First-principles data

Task: estimate the r2SCAN+D3(BJ)+SOC result for Cd<sub>2</sub>Al<sub>3</sub> (P-3m1).
Answer: computed band gap E<sub>g</sub> 0.0 eV

Task: estimate the HSE06 result for Y<sub>2</sub>TiMoCSi<sub>2</sub> (Cm) (Cm ordering, 33% unlike pairs).
Answer: computed band gap E<sub>g</sub> 0.0 eV